Simulation summary

HSE06 (relaxed in HSE06) + transition-state theory with r²SCAN prefactors predicts that an O vacancy in amorphous In-Ga-Zn oxide (In:Ga:Zn = 5:1:3) (remark: a learned potential made the glass; not checked against measurements) has a standard deviation over samples of the activation energy of the defect's diffusivity (charge +2, 100 to 400 °C) of 0.23 eV. HSE06 gives Co on Ti's site in cubic SrTiO3 [Pm-3m] (remark: this method missed its lab check on levels) a zero phonon line (electron capture at charge -1) of 1.72 eV, a relaxation energy (electron capture at charge -1) of 0.99 eV, a mean phonon energy (electron capture at charge -1) of 79 meV, a classical barrier to nonradiative capture (electron capture at charge -1) of 0.13 eV, an emission peak if radiative (electron capture at charge -1) of 0.73 eV and an emission width at 300 K (electron capture at charge -1) of 0.69 eV.